First-principles data

| Crystal | Symmetry | System | Method | Remark | Result |
|---|---|---|---|---|---|
| amorphous indium gallium oxide with an atomic In:Ga ratio of 2:1 | - | In atom (bonded to 6 O; 2.85 Å from the defect) at interstitial H (charge -1; as H on metal; nearest metals Ga at 1.6 Å, In at 2.5 Å, In at 2.8 Å, In at 3.0 Å and Ga at 3.2 Å) | r2SCAN | not checked against measurements; a learned potential made the glass; usually not the lowest form at this charge; without the cell's charged background, about 0.2 eV higher per unit of positive charge; with the core hole its sign may differ | initial-state In 1s binding-energy shift (relative to its element's mean in the defect-free film) -0.20 eV; initial-state In 1s binding-energy shift (relative to the same atom without the defect) -0.04 eV |
| B1 PbS | - | Er-on-Pb substitution | HSE06 | - | distance from the Er atom to its nearest neighbour, S (charge +1) 2.75 Å; displacement of the Er atom from the lattice site (charge +1) 0.00 Å |
| amorphous gallium zinc oxide with an atomic Ga:Zn ratio of 1:1 | - | O atom (bonded to 2 Ga and 1 Zn at 1.83 to 1.97 Å), undefected host, quenched structure no. 7 | HSE06 on r²SCAN geometries | such values missed their lab check; a learned potential made the glass | quadrupole coupling C_Q of ¹⁷O 5.91 MHz |
| tantalum interstitial in amorphous SiO2 | - | average of the lowest-energy sites of the cells | HSE06 on r²SCAN geometries | not checked against measurements; a learned potential made the glass | transition level above valence band (+3/+2) 1.99 eV; transition level above valence band (+2/+1) 3.00 eV; transition level above valence band (+1/0) 4.21 eV |
| near-interface Si dangling-bond defect backed by one Si and two O in SiO2 on Si(110) | - | 1.4 Å into the amorphous SiO2 from interface 1, total charge 0, reaction: among the atoms of Si• + H2S, a step that breaks S-H and forms Si-H | r2SCAN | one path at one site in one model; a more direct path may be much lower; the reactants have a lower arrangement; not checked against measurements | forward barrier 0.18 eV |
| AlF3 | - | recoiling Al atom, α-AlF3 structure, struck atom bonded to 6 F, 176-atom cell, T = 0 K, recoil along [-0.28 1 -0.72 -0.28] (four-index hexagonal axes), 24° off the nearest bond vector, passing 0.8 Å from the F atom 1.6 Å ahead | r²SCAN molecular dynamics | - | farthest excursion of the struck atom (after a recoil of 11.9 eV) 1.12 Å; farthest excursion of the struck atom (after a recoil of 17.2 eV) 2.01 Å; farthest excursion of the struck atom (after a recoil of 20.6 eV) 2.36 Å; farthest excursion of the struck atom (after a recoil of 24.8 eV) 2.72 Å; farthest excursion of the struck atom (after a recoil of 29.7 eV) 3.22 Å; farthest excursion of the struck atom (after a recoil of 35.7 eV) 4.02 Å |
| amorphous In-Zn oxide (In:Zn = 1:3) | - | O atom (bonded to 3 In; to 3 In and 1 Zn without the defect; 3.10 Å from the defect) at interstitial H (charge +1; as a hydroxyl; nearest metals Zn at 2.3 Å, In at 2.5 Å, In at 2.5 Å, In at 2.7 Å and In at 2.8 Å) | HSE06 on r²SCAN geometries | such values missed their lab check; a learned potential made the glass | quadrupole coupling C_Q of ¹⁷O 5.23 MHz |
| zinc-blende Si0.5Ge0.5 | - | O–vacancy defect pair (O_i–Vac_Ge), chemically ordered alloy, total spin moment of 1 μ_B in the -1 charge state and 0 μ_B in the -2 charge state | r²SCAN + one-dimensional multiphonon theory with HSE06 coupling | the same atoms are lower as another defect; such values missed their lab check badly, and real capture can be far faster | direct multiphonon capture cross-section at 300 K (electron capture at charge -1) 1.7e-16 cm² |
| In2O3 in the amorphous phase | - | O atom (bonded to 3 In; 3.79 Å from the defect) at an O vacancy holding one H (charge +1; as H on metal; the missing O was bonded to 4 In; nearest metals In at 2.2 Å, In at 2.3 Å, In at 2.3 Å, In at 2.6 Å and In at 3.9 Å) | LAK on r²SCAN geometries | such values missed their lab check; a learned potential made the glass | quadrupole coupling C_Q of ¹⁷O 4.73 MHz |
| AlP | F-43m | Si on P's site at the Al core of the 30° Shockley partial, Burgers vector 1/6⟨112⟩, line along ⟨110⟩, glide plane (111), core structure: glide set, with its core atoms paired along the line, one defect per 15.5 Å of line | dielectric-dependent r²SCAN hybrid on r²SCAN geometries | the same calculation in r2SCAN missed its lab check in Si; includes the potential of a charged line, which depends on the cell | binding energy to the dislocation (positive if they attract, Fermi level 55% of the way up the gap, charge +1 at the core and -1 in the bulk) 0.90 eV |
| AlClI3* → AlI3* + Cl* on Al/Cu-terminated η2-CuAl(001) (axes b < c < a) | - | - | harmonic transition-state theory on optB88-vdW//rev-vdW-DF2 | the same calculation in rev-vdW-DF2 missed its lab check on barriers | log10 of the forward rate constant in s⁻¹ (200 °C) 12.3; log10 of the forward rate constant in s⁻¹ (300 °C) 12.4; log10 of the forward rate constant in s⁻¹ (400 °C) 12.4; log10 of the backward rate constant in s⁻¹ (300 °C, per site at unit coverages) 11.5 |
| TaSi2 | P6222 | migration of the P interstitial, P kick-out mechanism on the Si sublattice, rate-limiting saddle for three-dimensional diffusion, 4 Si and 3 Ta around P, host Si relaxed off-site | r2SCAN | - | vibrational energy ħω of P in the fixed host (lower of two modes across the path) 45 meV; vibrational energy ħω of P in the fixed host (higher of two modes across the path) 48 meV |
| first intermediate in the aqueous cleavage of the Si-Si bond of SiF3-SiH2PH2 (a cluster model of phosphorus-doped silicon) by OH⁻ | - | 3 further explicit waters, etchant at 1 mol/L, associative path; at this point: adduct | ωB97M-V/SMD//B3LYP-D4 | - | Si-Si Wiberg bond order (bond to the leaving group) 0.86; intrinsic atomic orbital charge on the central Si 1.66 e; intrinsic atomic orbital charge on the leaving Si 0.25 e; Si-O Wiberg bond order (new bond) 0.74 |
| IrSi | Pnma | P in an interstitial position, alternative low-energy site, P kicks out a host Si atom and occupies its site, coordinated by 6 Ir and 2 Si, 0.06 Å from the nearest ideal Si position, with host Si displaced off-lattice | r2SCAN | - | shortest P-Ir distance 2.35 Å; shortest P-Si distance 2.65 Å |
| Al3Ir | P63/mmc | free-standing 0.45 nm diameter [0001] nanowire, 8 atoms per unit cell, composition Al6Ir2, T = 300 K, transport along the wire axis | PBEsol on rescaled r²SCAN geometries | not checked against measurements; partly reconstructed from the ideal cut; run without spin, though it may be magnetic | ballistic conductance 2.55 G₀; ballistic conductance per cross-sectional area 1.25 ×10¹⁵ S/m²; ratio to the bulk's ballistic conductance per area 3.19; ratio to the bulk's conductivity (at the same constant relaxation time) 3.98 |
| amorphous indium zinc oxide with an atomic In:Zn ratio of 1:2 | - | O atom (neighbours Zn at 1.96 Å (which has 4 O), Zn at 2.00 Å (4 O), Zn at 2.12 Å (5 O), In at 2.23 Å (6 O)), melt-quench model no. 4, without defects, 1 eV smearing, energy calibration from the experimental ZnO peak position | r²SCAN with half a core hole | such values missed their lab check; a learned potential made the glass | onset of the O K-edge absorption (where the cross-section reaches 0.25 Mb) 531.87 eV; centroid of the O K-edge absorption (over 528 to 548 eV) 538.43 eV; peak energy of the O K-edge absorption (1st of 2 peaks) 534.0 eV; peak energy of the O K-edge absorption (2nd of 2 peaks) 537.7 eV |
| rhombohedral LaAlO3 | R-3c | Cu-on-Al substitution, M_tot = 1 μ_B at q = +1, M_tot = 2 μ_B at q = 0 | HISS | such values missed their lab check | vertical emission energy if radiative (electron capture at charge +1) 4.76 eV; vertical photoionization energy (hole release from charge +1) 1.40 eV |
| H2(ads) → 2 H(ads) on Ir(111) covered with 7.8 CO nm⁻² | - | supercell area of 1.03 nm² | RPBE//rev-vdW-DF2 | DFT didn't follow the whole path | activation barrier from the adsorbed reactant 0.45 eV; reverse activation barrier from the separately adsorbed products 0.82 eV; energy of the transition state relative to the gas-phase reactant 0.45 eV |
| W on Ga's site near the interface of amorphous Al2O3 on β-Ga2O3(-201) | - | site 2.3 Å deep in the β-Ga2O3 layer from interface 1 | HSE06 | one site in one model | transition level above valence band of β-Ga2O3 (+3/+2) 2.55 eV; transition level above valence band of β-Ga2O3 (+2/+1) 3.23 eV; transition level above valence band of β-Ga2O3 (+1/0) 4.07 eV |
| zinc-blende GaP | F-43m | Cd on Ga's site next to O on P's site, charge -2, Cs symmetry | r2SCAN | - | mean distance from O to 2 Ga neighbours (for the defect's O, 64-site cell, one k-point) 1.876 Å; net spin moment 0 μB |
| amorphous indium gallium zinc oxide with an atomic ratio of In:Ga:Zn = 3:1:2 | - | O atom (bonded to 4 In; 3.18 Å from the defect) at interstitial H (charge -1; as a hydroxyl; nearest metals Zn at 2.6 Å, In at 2.8 Å, Ga at 2.8 Å, In at 2.8 Å and Zn at 2.9 Å) | LAK on r²SCAN geometries | such values missed their lab check; a learned potential made the glass; it may ionize in a larger cell; metals trap two of the electrons, and in HSE06 such forms are almost never as stable as charge +1 | quadrupole coupling C_Q of ¹⁷O 3.25 MHz |
| tetragonal (P42/nmc) HfO2 with Sc on 3.12% of the cation sites and V on 3.12% of the cation sites | - | stress-free, one quasi-random Hf30ScVO64 cell | LDA | not checked against measurements | computed band gap (counting any defect levels) 2.53 eV |
| aqueous conversion of [Sr(C10H12N2O8)(H2O)3]²⁻ (tricapped trigonal prismatic, singlet, ligand bound by 2 amine N and 4 carboxyl O) to [Sr(C10H12N2O8)(H2O)]²⁻ (pentagonal bipyramidal, singlet, ligand bound by 2 amine N and 4 carboxyl O) | - | balanced by liquid water; ligand, in any protonation state: ethylenediaminetetraacetate | LC-ωPBE-D3(BJ)/SMD//B3LYP-D4 with no outer waters | not checked against measurements | standard Gibbs energy change at 25 °C -24.0 kJ/mol |
| antipolar orthorhombic (Pbca) Hf0.5Zr0.5O2 with Ba on 3.12% of the cation sites and compensating vacancies on 1.56% of the O sites | - | clamped to the polar phase's (111) plane at -1% biaxial strain, in its own lowest orientation, one quasi-random Zr16Hf15BaO63 cell | r²SCAN+rVV10 | - | volume per cation site 33.39 Å³; mean in-plane stress (positive if tensile) -2.4 GPa |
| amorphous HfO2 with 6.7 OH per nm², then modified (OH replaced by Br: 3.3 per nm²) | - | recoil ejection of Hf from the surface, kick along the outward normal to the Hf atom, which has 5 Hf-O and 2 Hf-Br bonds to the surface and lies 3.55 Å below the highest atom, 1.19 nm² cell at 0 K, one trajectory after a recoil of 22.43 eV, the departing fragment being the kicked atoms with any ligands that hung on them, less any that have broken away | r²SCAN molecular dynamics | may be off, as the trajectory didn't conserve energy well; a learned potential made the glass | rise of the departing fragment (at 11.8 fs) 0.57 Å; rise of the departing fragment (at 22.3 fs) 1.03 Å; rise of the departing fragment (at 35.8 fs) 1.55 Å; rise of the departing fragment (at 49.3 fs) 2.03 Å; rise of the departing fragment (at 64.64 fs) 2.53 Å; rise of the departing fragment (at 80.17 fs) 3.01 Å |
| gas-phase dissociation Ni(allyl)(hfac)⁻ → Ni(allyl) + hfac⁻ | - | hfac: hexafluoroacetylacetonato | ωB97M-V//ωB97X-D3(BJ) | not checked against measurements | dissociation energy at 0 K 2.20 eV |
| diamond cubic Si | Fd-3m | Co–In defect pair (Co_i–In_Si), charge 0, spin 1, about C3v symmetry, nucleus: Si with 4 Si at 2.36 to 2.39 Å and 1 Co at 2.73 Å, 2.73 Å from the atom with the most spin, mean of 3 alike | PBEsol on HSE06 geometries | the isotropic part lacks core polarization | isotropic ²⁹Si hyperfine coupling a -7.64 MHz; axial ²⁹Si hyperfine coupling b (A∥ = a + 2b) 0.69 MHz |
| rhombohedral BaTiO3 | R3m | S-on-O substitution | DD-RSH-CAM | - | transition level above valence band (+4/+2) 2.06 eV; transition level below conduction band (+4/+2) 3.13 eV; transition level above valence band (+2/0) 2.17 eV; transition level below conduction band (+2/0) 3.02 eV |
| Zn/Sb co-substituted rutile TiO2 (2 Zn and 4 Sb per 12 f.u., each replacing one Ti) | - | lowest arrangement found, stress-free, space group Cmmm, the ideal rutile cell's axes a ≤ b | LDA | not checked against measurements | lattice constant a 4.600 Å; lattice constant b 4.600 Å; lattice constant c 3.016 Å; volume per formula unit 31.90 Å³ |
| TiAl3 | I4/mmm | D0₂₂, ideal shear in the (001)[110] system, relaxed (other stresses zero) | r2SCAN | - | strain normal to the plane (at 1.4% shear strain) 0.0 %; strain normal to the plane (at 3.5% shear strain) 0.1 %; strain normal to the plane (at 7% shear strain) 0.4 %; strain normal to the plane (at 10.5% shear strain) 1.0 %; strain normal to the plane (at 14% shear strain) 1.7 %; strain normal to the plane (at 17.5% shear strain) 2.5 % |
| 4H-SiC | - | Se-on-C substitution, 4H polytype, charge +1, spin 1/2, on the hexagonal site of C, about Cs symmetry, nucleus: Si with 4 C at 1.87 to 1.90 Å, 3.14 Å from the atom with the most spin, mean of 2 alike | PBEsol on HSE06 geometries | rough, as it's sensitive to the k-mesh; the isotropic part lacks core polarization | isotropic ²⁹Si hyperfine coupling a -22.8 MHz; axial ²⁹Si hyperfine coupling b (A∥ = a + 2b) -1.28 MHz |
| reaction Ru(cymene)(chd)* → Ru(cymene)* + chd* on Ru(10-15) precovered with 5.9 CO per nm² | - | 1.69 nm² cell, chd: 1,3-cyclohexadiene, cymene: p-cymene | rev-vdW-DF2 | this method missed its lab check on clean surfaces' barriers | energy of the transition state less that on the clean surface, both relative to the gas 1.42 eV |